MgGeSb2 (I-42d)
functional: DFT-r2SCAN
ordinary refractive index: 3.552
refractive index n_c (E ∥ c): 3.716

AlIn2N3 (Cmc21)
functional: DFT-r2SCAN
RMS atomic displacement (N, a axis, 298 K): 0.068 angstrom
square root of the b-axis mean-square displacement of N at 298 K: 0.069 angstrom
u_rms of N along c at 298 K: 0.072 angstrom

ZnCaSrN2 (I4mm), holes
functional: r2SCAN + SOC
remark: The undoped crystal's own electrons and holes change the coefficient by 10 μV/K or more up to 10¹⁸ per cm³ at 900 K, and the second set's often at heavier doping and lower temperature too. Those values hang on the gap, and on giving electrons and holes the same relaxation time. r2SCAN usually makes a gap too narrow. HSE06 gives these bands a gap of 1.68 eV
Seebeck coefficient at 600 K and a carrier concentration of 1e+18 cm⁻³: 700 μV/K
Seebeck coefficient at 600 K and a carrier concentration of 1e+19 cm⁻³: 502 μV/K
Seebeck coefficient at 600 K and a carrier concentration of 1e+20 cm⁻³: 306 μV/K
Seebeck coefficient at 600 K and a carrier concentration of 1e+21 cm⁻³: 120 μV/K

MgP3O9 (Cc)
functional: DFT-HSE06
ion-clamped dielectric constant: 4.21
refr. index: 2.05
double refraction: 1.190
reflectivity below the band gap: 0.119
electronic polarizability α_e: 20.4 Å³ per formula unit

K2NaTlF6 (Fm-3m), electrons
functional: HSE06 + SOC
Seebeck coefficient at 300 K and a carrier concentration of 1e+18 cm⁻³: -451 μV/K
Seebeck coefficient at 300 K and a carrier concentration of 1e+19 cm⁻³: -257 μV/K
Seebeck coefficient at 300 K and a carrier concentration of 1e+20 cm⁻³: -95 μV/K
Seebeck coefficient at 300 K and a carrier concentration of 1e+21 cm⁻³: -23 μV/K

ordered MgSn0.5Si0.5As2 (I-4)
functional: HSE06 + SOC
thermopower S (undoped, a direction, 900 K): -483 μV/K
undoped thermopower at 900 K with ∇T along c: -275 μV/K

TaCu2AgSe4 (P-42m)
functional: r2SCAN+rVV10
highest phonon frequency ω_max: 276 cm^-1
zone-center wavenumber ν_LO of the highest longitudinal mode: 276 cm^-1
average phonon wavenumber: 149 cm^-1
T_D derived from the average phonon frequency: 285 K
width of the widest forbidden frequency range between phonon bands: 40 cm^-1
zero-point energy (ZPE): 27.6 meV/atom

CuBSe2 (Pna21)
functional: DFT-r2SCAN
ion-clamped dielectric constant: 8.64
lattice contribution to the static dielectric constant: 0.93
refr. index: 2.94
double refraction: 0.102
reflectivity below the band gap: 0.242
electronic polarizability α_e: 11.6 Å³ per formula unit

BiS2 (P21)
functional: r2SCAN + SOC
remark: The undoped crystal's own electrons and holes change the coefficient by 10 μV/K or more up to 10¹⁸ per cm³ at 600 K and up to 10¹⁹ at 900 K, and the second set's often at heavier doping and lower temperature too. Those values, of which some even have their sign reversed, hang on the gap, and on giving electrons and holes the same relaxation time. r2SCAN usually makes a gap too narrow. HSE06 gives these bands a gap of 0.96 eV
undoped Seebeck coefficient at 600 K: -159 μV/K
undoped Seebeck coefficient at 900 K: -159 μV/K

MoLa3N5 (I4/mcm), holes
functional: HSE06 + SOC
Seebeck coefficient at 600 K and a carrier concentration of 1e+18 cm⁻³: 740 μV/K
Seebeck coefficient at 600 K and a carrier concentration of 1e+19 cm⁻³: 542 μV/K
Seebeck coefficient at 600 K and a carrier concentration of 1e+20 cm⁻³: 344 μV/K
Seebeck coefficient at 600 K and a carrier concentration of 1e+21 cm⁻³: 153 μV/K

beta-MnB4O7, at 600 K
functional: r2SCAN+U
ω at 50% κ_ph accumulation: 116 cm^-1
ω at 90% κ_ph accumulation: 466 cm^-1

AlFeCa2O5 (Ima2), at 300 K
functional: r2SCAN+U
ω at 50% κ_ph accumulation: 82 cm^-1
ω at 90% κ_ph accumulation: 467 cm^-1

triclinic WO3, electrons
functional: HSE06 + SOC
Seebeck coefficient at 600 K and a carrier concentration of 1e+18 cm⁻³: -621 μV/K
Seebeck coefficient at 600 K and a carrier concentration of 1e+19 cm⁻³: -422 μV/K
Seebeck coefficient at 600 K and a carrier concentration of 1e+20 cm⁻³: -225 μV/K
Seebeck coefficient at 600 K and a carrier concentration of 1e+21 cm⁻³: -58 μV/K

PtSrAs (P63/mmc)
functional: DFT-r2SCAN
ρ (I ∥ a) at 300 K: 33 μΩ·cm
c-axis resistivity at 300 K: 480 μΩ·cm

Ag2HgSiSe3S (Cm)
functional: r2SCAN + SOC
remark: The undoped crystal's own electrons and holes change the coefficient by 10 μV/K or more up to 10¹⁸ per cm³ at 600 K and up to 10¹⁹ at 900 K, and the second set's often at heavier doping and lower temperature too. Those values, of which some even have their sign reversed, hang on the gap, and on giving electrons and holes the same relaxation time. r2SCAN usually makes a gap too narrow. HSE06 gives these bands a gap of 1.21 eV
intrinsic electron or hole concentration at 600 K: 5.3e+16 per cm³
intrinsic electron or hole concentration at 900 K: 9.4e+17 per cm³

Cu2CaSiSe4 (I-42m)
functional: DFT-r2SCAN
ion-clamped dielectric constant: 6.99
lattice contribution to the static dielectric constant: 3.31
refr. index: 2.64
double refraction: 0.061
reflectivity below the band gap: 0.204
electronic polarizability α_e: 29.4 Å³ per formula unit

La2SF4 (P42/mnm)
functional: DFT-r2SCAN
maximum polar-mode LO frequency ω_LO: 403 cm^-1

CoTeO4 (P2/m), at 600 K
functional: r2SCAN+U+rVV10
a-axis phonon thermal conductivity κ_ph: 2.0 W/(m·K)
κ_lat (b axis): 13 W/(m·K)
c-axis phonon thermal conductivity k_ph: 5.5 W/(m·K)

Ge3Si13 (P1), electrons
functional: r2SCAN + SOC
remark: The undoped crystal's own electrons and holes change the coefficient by 10 μV/K or more up to 10¹⁹ per cm³ at 900 K, and the second set's often at heavier doping and lower temperature too. Those values hang on the gap, and on giving electrons and holes the same relaxation time. r2SCAN usually makes a gap too narrow. HSE06 gives these bands a gap of 1.06 eV
Seebeck coefficient at 600 K and a carrier concentration of 1e+18 cm⁻³: -592 μV/K
Seebeck coefficient at 600 K and a carrier concentration of 1e+19 cm⁻³: -401 μV/K
Seebeck coefficient at 600 K and a carrier concentration of 1e+20 cm⁻³: -212 μV/K
Seebeck coefficient at 600 K and a carrier concentration of 1e+21 cm⁻³: -75 μV/K

Ba2HBr2F (P-4m2), at 600 K
functional: r2SCAN+rVV10
a-axis lattice thermal conductivity of a single 100 nm grain: 1.5 W/(m·K)
lattice thermal conductivity κ_L of an individual 100 nm crystallite along the b axis: 1.5 W/(m·K)
lattice thermal conductivity κ_L of an individual 100 nm crystallite along the c axis: 1.0 W/(m·K)

CuMgYP2 (P3m1)
functional: DFT-r2SCAN
ion-clamped dielectric constant: 12.1
lattice contribution to the static dielectric constant: 8.70
refr. index: 3.48
double refraction: 0.018
reflectivity below the band gap: 0.306
electronic polarizability α_e: 17.8 Å³ per formula unit

Bi4O7 (P-1), holes
functional: r2SCAN + SOC
remark: The undoped crystal's own electrons and holes change the coefficient by 10 μV/K or more up to 10¹⁸ per cm³ at 900 K, and the second set's often at heavier doping and lower temperature too. Those values hang on the gap, and on giving electrons and holes the same relaxation time. r2SCAN usually makes a gap too narrow. HSE06 gives these bands a gap of 2.14 eV
Seebeck coefficient at 300 K and a carrier concentration of 1e+18 cm⁻³: 709 μV/K
Seebeck coefficient at 300 K and a carrier concentration of 1e+19 cm⁻³: 510 μV/K
Seebeck coefficient at 300 K and a carrier concentration of 1e+20 cm⁻³: 313 μV/K
Seebeck coefficient at 300 K and a carrier concentration of 1e+21 cm⁻³: 118 μV/K

Ag2GeS3 (Cmc21)
functional: DFT-r2SCAN
average linear thermal expansion coefficient at 100 K: 2.4 ppm/K
average linear thermal expansion coefficient at 200 K: 5.8 ppm/K
average linear thermal expansion coefficient at 300 K: 6.9 ppm/K
average linear thermal expansion coefficient at 400 K: 7.4 ppm/K
average linear thermal expansion coefficient at 500 K: 7.6 ppm/K
average linear thermal expansion coefficient at 700 K: 7.8 ppm/K

IrSn3S8 (C2/m), at 600 K
functional: r2SCAN+rVV10
remark: metallic, and in good metals electrons carry most of the heat; the lattice part leaves out scattering by electrons, so may be too high
lattice thermal conductivity: 4.3 W/(m·K)
isotope-pure lattice thermal conductivity (LTC): 4.3 W/(m·K)
phonon thermal conductivity for a grain size of 100 nm: 3.0 W/(m·K)
lattice heat diffusivity: 2.2 mm²/s
C_V: 1.91 MJ/(m³ K)
heat-capacity-weighted phonon–phonon linewidth in per cent of frequency: 3.2